[ωB97X-D3(BJ)] gaseous Zn(Me-amd)⁻, singlet, rearranged, anion of: (N,N'-dimethylacetamidinato)zinc: shortest d(Zn–N) = 2.181 Å
[PBE0-D3(BJ)] gaseous [Zn(NiPr2)2]2: shortest center-to-ligand Zn-N distance = 1.852 Å, r_max(Zn–N), central atom to ligand = 2.090 Å, central Zn atomic charge from intrinsic atomic orbitals = 1.34 e, Bader charge of the central Zn atom = 1.12 e, separation of the two central atoms = 2.823 Å